{"compound": "rutile titanium(IV) oxide", "space_group": "P4_2/mnm", "measured": "band gap = 3.03 eV (rutile)", "method": "r2SCAN", "calculated band gap E_g [eV]": 2.2}